Calculated properties

When Ge4Se3SnTe2 (space group I4mm, No. 107) is calculated with r²SCAN, the energy of formation is -0.13 eV/atom.